- a-Ga-Zn-O (cation ratio Ga:Zn = 5:1), Ga atom (bonded to 4 O; 3.90 Å from the defect) at an O vacancy (charge 0; the missing O was bonded to 3 Ga; nearest metals Ga at 1.3 Å, Ga at 1.4 Å, Ga at 3.0 Å, Ga at 3.2 Å and Ga at 3.5 Å): LAK on r2SCAN geometries (remark: such values missed their lab check; a learned potential made the glass; includes a lasting rearrangement of the glass) C_Q (e²qQ/h) of ⁷¹Ga -11.8 MHz
- amorphous Ga-Zn oxide (Ga:Zn = 2:1), Ga atom (with a share of the trapped electrons; neighbours O at 1.88, 1.89 and 2.01 Å; nearest metal Zn at 2.39 Å; 3.34 Å from the defect) at interstitial H (charge -1; as a hydroxyl; nearest metals Ga at 2.5 Å, Zn at 2.6 Å, Ga at 2.7 Å, Zn at 2.7 Å and Zn at 2.9 Å): r²SCAN (remark: such values missed their lab check; a learned potential made the glass; metals trap two of the electrons; includes a lasting rearrangement of the glass) C_Q (e²qQ/h) of ⁷¹Ga -30.8 MHz, quadrupolar asymmetry parameter η_Q 0.51
- a-In-Ga-O (cation ratio In:Ga = 1:5), Ga atom (neighbours O at 1.87, 1.88, 1.89 and 2.05 Å; H at 1.74 Å; nearest metal In at 3.02 Å; 1.74 Å from the defect) at an O vacancy holding two H (charge 0; as two H on metals; the missing O was bonded to 1 In and 2 Ga; nearest metals Ga at 2.0 Å, In at 2.0 Å, Ga at 2.4 Å, Ga at 3.0 Å and Ga at 3.2 Å): HSE06 on r2SCAN geometries (remark: such values missed their lab check; a learned potential made the glass) C_Q (e²qQ/h) of ⁷¹Ga 17.8 MHz, quadrupolar asymmetry parameter η_Q 0.41
- amorphous In-Ga oxide (In:Ga = 1:2), Ga atom (with a share of the trapped electrons; neighbours O at 1.92, 1.94, 2.04 and 2.21 Å; nearest metal Ga at 2.64 Å; 1.66 Å from the defect) at an O vacancy (charge 0; the missing O was bonded to 1 In and 3 Ga; nearest metals Ga at 1.6 Å, Ga at 1.7 Å, Ga at 2.3 Å, In at 2.7 Å and Ga at 3.2 Å): r²SCAN (remark: such values missed their lab check; a learned potential made the glass) C_Q (e²qQ/h) of ⁷¹Ga -16.8 MHz, quadrupolar asymmetry parameter η_Q 0.75